| crystal | system | functional | remark | result |
|---|---|---|---|---|
| amorphous InGaZnO4 | O atom (neighbours Ga at 1.83 Å (which has 4 O), Zn at 1.87 Å (4 O), In at 2.18 Å (6 O)), melt-quench model no. 2, without defects, 1 eV smearing, energy calibration from the experimental ZnO peak position | LAK with a full core hole on r2SCAN geometries | such values missed their lab check; a learned potential made the glass | rising-edge energy at 0.25 Mb in the O K-edge absorption spectrum 532.01 eV; center of mass of the O K-edge XAS spectrum between 528 and 548 eV 538.85 eV; energy of the 1st of 4 peaks in the oxygen K-edge X-ray absorption spectrum 534.8 eV; photon energy of O K-edge absorption peak 2 of 4 537.7 eV; O K-edge absorption peak energy (3rd of 4 peaks) 543.0 eV; energy position of peak 4 of 4 in the O K-edge X-ray absorption near-edge structure 547.0 eV |
| amorphous In-Ga-Zn oxide (In:Ga:Zn = 1:1:4) | O atom (neighbours Ga at 1.87 Å (which has 5 O), Zn at 2.00 Å (4 O), Zn at 2.04 Å (5 O), In at 2.32 Å (6 O)), defect-free, quenched sample 1, 1 eV broadening, energy scale calibrated to ZnO's measured peak | LAK with a full core hole on r2SCAN geometries | such values missed their lab check; a learned potential made the glass | rising-edge energy at 0.25 Mb in the O K-edge absorption spectrum 531.96 eV; center of mass of the O K-edge XAS spectrum between 528 and 548 eV 538.82 eV; energy of the 1st of 4 peaks in the oxygen K-edge X-ray absorption spectrum 533.9 eV; photon energy of O K-edge absorption peak 2 of 4 536.6 eV; O K-edge absorption peak energy (3rd of 4 peaks) 539.9 eV; energy position of peak 4 of 4 in the O K-edge X-ray absorption near-edge structure 543.7 eV |
| amorphous In-Ga-Zn oxide (In:Ga:Zn = 4:1:1) | O atom (neighbours In at 2.05 Å (which has 5 O), In at 2.11 Å (6 O), In at 2.22 Å (6 O)), defect-free, quenched sample 2, 1 eV broadening, energy scale calibrated to ZnO's measured peak | r2SCAN with half a core hole | such values missed their lab check; a learned potential made the glass | rising-edge energy at 0.25 Mb in the O K-edge absorption spectrum 530.66 eV; center of mass of the O K-edge XAS spectrum between 528 and 548 eV 538.26 eV; energy of the 1st of 3 peaks in the oxygen K-edge X-ray absorption spectrum 533.4 eV; photon energy of O K-edge absorption peak 2 of 3 539.2 eV; O K-edge absorption peak energy (3rd of 3 peaks) 546.6 eV |
| In-Ga-Zn oxide (amorphous, 3:1:1 metal atomic ratio) | O atom (neighbours Zn at 1.92 Å (which has 4 O), Zn at 1.97 Å (5 O), Zn at 1.98 Å (5 O), In at 2.13 Å (6 O)), no defects, quench no. 3, restructured to lower energy, spectral broadening 1 eV, energy calibration based on the experimental peak position of ZnO | LAK with a full core hole on r2SCAN geometries | such values missed their lab check; a learned potential made the glass | rising-edge energy at 0.25 Mb in the O K-edge absorption spectrum 532.34 eV; center of mass of the O K-edge XAS spectrum between 528 and 548 eV 538.56 eV; energy of the 1st of 2 peaks in the oxygen K-edge X-ray absorption spectrum 535.2 eV; photon energy of O K-edge absorption peak 2 of 2 539.2 eV |
| amorphous In-Ga-Zn oxide (In:Ga:Zn = 5:1:6) | O atom (neighbours In at 2.10 Å (which has 5 O), In at 2.10 Å (5 O), In at 2.19 Å (5 O), In at 2.60 Å (6 O)), defect-free, quenched sample 1, 1 eV broadening, energy scale calibrated to ZnO's measured peak | LAK with a full core hole on r2SCAN geometries | such values missed their lab check; a learned potential made the glass | rising-edge energy at 0.25 Mb in the O K-edge absorption spectrum 531.25 eV; center of mass of the O K-edge XAS spectrum between 528 and 548 eV 538.40 eV; energy of the 1st of 4 peaks in the oxygen K-edge X-ray absorption spectrum 532.8 eV; photon energy of O K-edge absorption peak 2 of 4 537.9 eV; O K-edge absorption peak energy (3rd of 4 peaks) 539.4 eV; energy position of peak 4 of 4 in the O K-edge X-ray absorption near-edge structure 542.9 eV |
| In-Ga-Zn oxide (amorphous, 3:1:2 metal atomic ratio) | O atom (neighbours Ga at 1.91 Å (which has 4 O), Zn at 2.00 Å (4 O), Zn at 2.07 Å (4 O), In at 2.27 Å (5 O)), no defects, quench no. 3, restructured to lower energy, spectral broadening 1 eV, energy calibration based on the experimental peak position of ZnO | r2SCAN with half a core hole | such values missed their lab check; a learned potential made the glass | rising-edge energy at 0.25 Mb in the O K-edge absorption spectrum 532.17 eV; center of mass of the O K-edge XAS spectrum between 528 and 548 eV 538.53 eV; energy of the 1st of 2 peaks in the oxygen K-edge X-ray absorption spectrum 534.3 eV; photon energy of O K-edge absorption peak 2 of 2 537.0 eV |
| amorphous In-Ga-Zn oxide (In:Ga:Zn = 10:1:1) | O atom (neighbours Ga at 1.90 Å (which has 4 O), In at 2.09 Å (5 O), In at 2.29 Å (6 O), In at 2.29 Å (4 O); 2.69 Å from the defect) at an O vacancy (charge 0; the missing O was bonded to 3 In; nearest metals In at 2.0 Å, In at 2.1 Å, In at 2.3 Å, In at 2.9 Å and Zn at 3.2 Å), 1 eV broadening, energy scale calibrated to ZnO's measured peak | r2SCAN with a full core hole | such values missed their lab check; a learned potential made the glass; it may ionize in a larger cell | rising-edge energy at 0.25 Mb in the O K-edge absorption spectrum 531.55 eV; center of mass of the O K-edge XAS spectrum between 528 and 548 eV 538.27 eV; energy of the 1st of 3 peaks in the oxygen K-edge X-ray absorption spectrum 532.6 eV; photon energy of O K-edge absorption peak 2 of 3 534.3 eV; O K-edge absorption peak energy (3rd of 3 peaks) 537.2 eV |
| In-Ga-Zn oxide (amorphous, 1:1:2 metal atomic ratio) | O atom (neighbours Ga at 1.83 Å (which has 4 O), Zn at 1.87 Å (4 O), Zn at 1.93 Å (4 O)), melt-quench model no. 4, without defects, 1 eV smearing, energy calibration from the experimental ZnO peak position | r2SCAN with half a core hole | such values missed their lab check; a learned potential made the glass | rising-edge energy at 0.25 Mb in the O K-edge absorption spectrum 532.40 eV; center of mass of the O K-edge XAS spectrum between 528 and 548 eV 538.92 eV; O K-edge absorption peak energy (single peak) 536.9 eV |
| amorphous In-Ga-Zn oxide (In:Ga:Zn = 1:3:6) | O atom (neighbours Ga at 1.87 Å (which has 4 O), Ga at 1.91 Å (4 O), Ga at 1.91 Å (4 O)), defect-free, quenched sample 3, 1 eV broadening, energy scale calibrated to ZnO's measured peak | r2SCAN with a full core hole | such values missed their lab check; a learned potential made the glass | rising-edge energy at 0.25 Mb in the O K-edge absorption spectrum 533.21 eV; center of mass of the O K-edge XAS spectrum between 528 and 548 eV 538.75 eV; energy of the 1st of 3 peaks in the oxygen K-edge X-ray absorption spectrum 534.7 eV; photon energy of O K-edge absorption peak 2 of 3 537.8 eV; O K-edge absorption peak energy (3rd of 3 peaks) 546.9 eV |
| In-Ga-Zn oxide (amorphous, 1:2:1 metal atomic ratio) | O atom (neighbours Ga at 1.83 Å (which has 4 O), Zn at 1.95 Å (4 O), In at 2.21 Å (6 O), Zn at 2.26 Å (4 O); 2.95 Å from the defect) at an O vacancy (charge 0; the missing O was bonded to 1 In, 1 Ga and 1 Zn; nearest metals Ga at 1.6 Å, Zn at 1.8 Å, In at 2.0 Å, Zn at 3.4 Å and Ga at 3.5 Å), broadening = 1 eV, energy calibrated to expt. ZnO peak | LAK with a full core hole on r2SCAN geometries | such values missed their lab check; a learned potential made the glass | rising-edge energy at 0.25 Mb in the O K-edge absorption spectrum 532.02 eV; center of mass of the O K-edge XAS spectrum between 528 and 548 eV 538.63 eV; energy of the 1st of 4 peaks in the oxygen K-edge X-ray absorption spectrum 533.5 eV; photon energy of O K-edge absorption peak 2 of 4 535.2 eV; O K-edge absorption peak energy (3rd of 4 peaks) 537.6 eV; energy position of peak 4 of 4 in the O K-edge X-ray absorption near-edge structure 539.4 eV |
| indium gallium oxide (amorphous, 3 In per 1 Ga) | O atom (neighbours In at 2.07 Å (which has 4 O), In at 2.15 Å (6 O), In at 2.20 Å (6 O); 2.83 Å from the defect) at an O vacancy (charge 0; the missing O was bonded to 2 In and 1 Ga; nearest metals Ga at 1.6 Å, In at 2.0 Å, In at 2.2 Å, Ga at 3.0 Å and In at 3.5 Å), broadening = 1 eV, energy calibrated to expt. ZnO peak | r2SCAN with half a core hole | such values missed their lab check; a learned potential made the glass | rising-edge energy at 0.25 Mb in the O K-edge absorption spectrum 530.72 eV; center of mass of the O K-edge XAS spectrum between 528 and 548 eV 538.01 eV; energy of the 1st of 4 peaks in the oxygen K-edge X-ray absorption spectrum 533.2 eV; photon energy of O K-edge absorption peak 2 of 4 536.8 eV; O K-edge absorption peak energy (3rd of 4 peaks) 539.1 eV; energy position of peak 4 of 4 in the O K-edge X-ray absorption near-edge structure 543.8 eV |
| amorphous In-Zn oxide (In:Zn = 1:1) | O atom (neighbours In at 2.01 Å (which has 5 O), In at 2.12 Å (5 O), In at 2.12 Å (6 O)), defect-free, quenched sample 4, 1 eV broadening, energy scale calibrated to ZnO's measured peak | LAK with a full core hole on r2SCAN geometries | such values missed their lab check; a learned potential made the glass | rising-edge energy at 0.25 Mb in the O K-edge absorption spectrum 531.35 eV; center of mass of the O K-edge XAS spectrum between 528 and 548 eV 538.15 eV; energy of the 1st of 3 peaks in the oxygen K-edge X-ray absorption spectrum 533.0 eV; photon energy of O K-edge absorption peak 2 of 3 537.7 eV; O K-edge absorption peak energy (3rd of 3 peaks) 542.2 eV |